First-principles data

Calculations on ScHg₂Br₅ in C2/m, #12 with r2SCAN+D4 yield a density of 5.69 g/cm³.

Calculations on RbK2ScF6 in Fm-3m with r2SCAN yield a formation energy of -3.48 eV per atom.

With r2SCAN, we obtain for SnPd₃Ca₁₆O₂₄ in P1̄, #2 a volume of 12.8 Å³ per atom.

With r2SCAN, we obtain for NiBaGe in Pnma, #62 a bulk modulus of 46 GPa.